## TlCaSbCl₆ (P312)
DFT-r2SCAN results
remark: doubtful
electron effective mass: 1.22 m₀

## Li₃KCs₂Se₃O₁₂ (Imm2)
DFT-r2SCAN results
electron effective mass: 0.63 m₀

## pyrochlore Sc₂Si₂O₇ (Fd-3m)
vdW-DF results
remark: doubtful
electron effective mass: 1.98 m₀

## Li₂Na₂Cs₄Te₃Se (Fmm2)
DFT-PBEsol results
electron effective mass: 0.23 m₀

## CaSr₂BaO₄ (P4/mmm)
DFT-PBEsol results
electron effective mass: 0.52 m₀

## Y₂La₄C₃Se₃ (C2/m)
DFT-HSE06 results
remark: doubtful
electron effective mass: 0.19 m₀

## SnAt₂ (C2/m)
DFT-r2SCAN results
electron effective mass: 0.21 m₀

## Pb₂Na₂S₃ (C2/m)
DFT-PBEsol results
electron effective mass: 0.49 m₀

## K₄H₃F (I4/mmm)
rMS-RPBEl results
electron effective mass: 0.84 m₀

## W₂SrS₆ (C2/m)
DFT-r2SCAN results
electron effective mass: 0.59 m₀

## Rb₄CsF₅ (C2/m)
DFT-r2SCAN results
electron effective mass: 0.46 m₀

## ZnCaO₂ (Pnma)
DFT-r2SCAN results
electron effective mass: 0.36 m₀